{"compound": "LaAsO3", "space_group": "R3m", "method": "r²SCAN shifted to the HSE06 gap", "absorption threshold for vertical transitions at α = 1 μm⁻¹ [eV]": 5.50, "theoretical E_onset − E_g [eV]": 0.20, "absorption threshold for vertical transitions at α = 10 μm⁻¹ [eV]": 5.56, "589 nm absorption coefficient due to k-conserving transitions [per μm]": 0.00, "maximum theoretical PV efficiency for a 0.5-micrometer-thick absorber (direct absorption only) [%]": 0.0}
{"compound": "V₃LiCs₂F₁₂", "space_group": "R3̄, rhombohedral", "method": "r²SCAN+U shifted to the HSE06 gap", "absorption threshold for vertical transitions at α = 1 μm⁻¹ [eV]": 3.34, "theoretical E_onset − E_g [eV]": 0.03, "absorption threshold for vertical transitions at α = 10 μm⁻¹ [eV]": 3.42, "589 nm absorption coefficient due to k-conserving transitions [per μm]": 0.00, "maximum theoretical PV efficiency for a 0.5-micrometer-thick absorber (direct absorption only) [%]": 1.3}
{"compound": "ZnN₃H₈Br", "space_group": "P2₁/c, monoclinic", "method": "r²SCAN+rVV10 shifted to the HSE06 gap", "absorption threshold for vertical transitions at α = 1 μm⁻¹ [eV]": 5.25, "theoretical E_onset − E_g [eV]": 0.09, "absorption threshold for vertical transitions at α = 10 μm⁻¹ [eV]": 6.12, "589 nm absorption coefficient due to k-conserving transitions [per μm]": 0.00, "maximum theoretical PV efficiency for a 0.5-micrometer-thick absorber (direct absorption only) [%]": 0.0}
{"compound": "Nb₄Na₂O₁₁", "space_group": "Cc, monoclinic", "method": "r²SCAN shifted to the HSE06 gap", "absorption threshold for vertical transitions at α = 1 μm⁻¹ [eV]": 4.53, "theoretical E_onset − E_g [eV]": 0.26, "absorption threshold for vertical transitions at α = 10 μm⁻¹ [eV]": 4.68, "589 nm absorption coefficient due to k-conserving transitions [per μm]": 0.00, "maximum theoretical PV efficiency for a 0.5-micrometer-thick absorber (direct absorption only) [%]": 0.0}
{"compound": "Cs₂PtSe₂O₆", "space_group": "C2/m, monoclinic", "method": "r²SCAN shifted to the HSE06 gap", "absorption threshold for vertical transitions at α = 1 μm⁻¹ [eV]": 3.82, "theoretical E_onset − E_g [eV]": 0.42, "absorption threshold for vertical transitions at α = 10 μm⁻¹ [eV]": 4.77, "589 nm absorption coefficient due to k-conserving transitions [per μm]": 0.00, "maximum theoretical PV efficiency for a 0.5-micrometer-thick absorber (direct absorption only) [%]": 0.3}
{"compound": "Cu₂BiKCl₆", "space_group": "R3̄, rhombohedral", "method": "r²SCAN+rVV10 shifted to the HSE06 gap", "absorption threshold for vertical transitions at α = 1 μm⁻¹ [eV]": 3.53, "theoretical E_onset − E_g [eV]": 0.10, "absorption threshold for vertical transitions at α = 10 μm⁻¹ [eV]": 3.81, "589 nm absorption coefficient due to k-conserving transitions [per μm]": 0.00, "maximum theoretical PV efficiency for a 0.5-micrometer-thick absorber (direct absorption only) [%]": 1.1}
{"compound": "TiSr₂O₄", "space_group": "P2₁/c, monoclinic", "method": "r²SCAN shifted to the HSE06 gap", "absorption threshold for vertical transitions at α = 1 μm⁻¹ [eV]": 5.98, "theoretical E_onset − E_g [eV]": 0.12, "absorption threshold for vertical transitions at α = 10 μm⁻¹ [eV]": 6.34, "589 nm absorption coefficient due to k-conserving transitions [per μm]": 0.00, "maximum theoretical PV efficiency for a 0.5-micrometer-thick absorber (direct absorption only) [%]": 0.0}
{"compound": "Na2AlCrF8", "space_group": "Cmmm", "method": "r²SCAN+U shifted to the HSE06 gap", "absorption threshold for vertical transitions at α = 1 μm⁻¹ [eV]": 7.22, "theoretical E_onset − E_g [eV]": 2.05, "absorption threshold for vertical transitions at α = 10 μm⁻¹ [eV]": 8.46, "589 nm absorption coefficient due to k-conserving transitions [per μm]": 0.00, "maximum theoretical PV efficiency for a 0.5-micrometer-thick absorber (direct absorption only) [%]": 0.0}
{"compound": "RbPbCrF6", "space_group": "P3", "method": "r²SCAN+U shifted to the HSE06 gap", "absorption threshold for vertical transitions at α = 1 μm⁻¹ [eV]": 5.57, "theoretical E_onset − E_g [eV]": 0.11, "absorption threshold for vertical transitions at α = 10 μm⁻¹ [eV]": 7.88, "589 nm absorption coefficient due to k-conserving transitions [per μm]": 0.00, "maximum theoretical PV efficiency for a 0.5-micrometer-thick absorber (direct absorption only) [%]": 0.0}
{"compound": "LaOI", "space_group": "P4/nmm, tetragonal", "method": "r²SCAN shifted to the HSE06 gap + spin-orbit coupling", "absorption threshold for vertical transitions at α = 1 μm⁻¹ [eV]": 4.67, "theoretical E_onset − E_g [eV]": 0.39, "absorption threshold for vertical transitions at α = 10 μm⁻¹ [eV]": 5.19, "589 nm absorption coefficient due to k-conserving transitions [per μm]": 0.00, "maximum theoretical PV efficiency for a 0.5-micrometer-thick absorber (direct absorption only) [%]": 0.0}
{"compound": "MgH₁₀As₄O₁₆", "space_group": "P1̄, triclinic", "method": "r²SCAN+rVV10 shifted to the HSE06 gap", "absorption threshold for vertical transitions at α = 1 μm⁻¹ [eV]": 6.42, "theoretical E_onset − E_g [eV]": 0.40, "absorption threshold for vertical transitions at α = 10 μm⁻¹ [eV]": 7.10, "589 nm absorption coefficient due to k-conserving transitions [per μm]": 0.00, "maximum theoretical PV efficiency for a 0.5-micrometer-thick absorber (direct absorption only) [%]": 0.0}
{"compound": "FeCoYb₂O₆", "space_group": "C2/m, monoclinic", "method": "r²SCAN+U shifted to the HSE06 gap", "absorption threshold for vertical transitions at α = 1 μm⁻¹ [eV]": 3.39, "theoretical E_onset − E_g [eV]": 0.58, "absorption threshold for vertical transitions at α = 10 μm⁻¹ [eV]": 3.45, "589 nm absorption coefficient due to k-conserving transitions [per μm]": 0.00, "maximum theoretical PV efficiency for a 0.5-micrometer-thick absorber (direct absorption only) [%]": 1.4}
{"compound": "CdMn5Br12", "space_group": "C2/m", "method": "r²SCAN+U+rVV10 shifted to the HSE06 gap", "absorption threshold for vertical transitions at α = 1 μm⁻¹ [eV]": 4.67, "theoretical E_onset − E_g [eV]": 0.53, "absorption threshold for vertical transitions at α = 10 μm⁻¹ [eV]": 5.45, "589 nm absorption coefficient due to k-conserving transitions [per μm]": 0.00, "maximum theoretical PV efficiency for a 0.5-micrometer-thick absorber (direct absorption only) [%]": 0.0}
{"compound": "CaFeF5", "space_group": "C2/c", "method": "r²SCAN+U shifted to the HSE06 gap", "absorption threshold for vertical transitions at α = 1 μm⁻¹ [eV]": 5.75, "theoretical E_onset − E_g [eV]": 0.77, "absorption threshold for vertical transitions at α = 10 μm⁻¹ [eV]": 6.18, "589 nm absorption coefficient due to k-conserving transitions [per μm]": 0.00, "maximum theoretical PV efficiency for a 0.5-micrometer-thick absorber (direct absorption only) [%]": 0.0}
{"compound": "CoZnP₂O₇", "space_group": "P1̄, triclinic", "method": "r²SCAN+U shifted to the HSE06 gap", "absorption threshold for vertical transitions at α = 1 μm⁻¹ [eV]": 5.47, "theoretical E_onset − E_g [eV]": 0.58, "absorption threshold for vertical transitions at α = 10 μm⁻¹ [eV]": 7.05, "589 nm absorption coefficient due to k-conserving transitions [per μm]": 0.00, "maximum theoretical PV efficiency for a 0.5-micrometer-thick absorber (direct absorption only) [%]": 0.0}
{"compound": "C₁₄H₈N₂O₈", "space_group": "P1̄, triclinic", "method": "r²SCAN+rVV10 shifted to the HSE06 gap", "absorption threshold for vertical transitions at α = 1 μm⁻¹ [eV]": 3.70, "theoretical E_onset − E_g [eV]": 0.17, "absorption threshold for vertical transitions at α = 10 μm⁻¹ [eV]": 4.18, "589 nm absorption coefficient due to k-conserving transitions [per μm]": 0.00, "maximum theoretical PV efficiency for a 0.5-micrometer-thick absorber (direct absorption only) [%]": 0.6}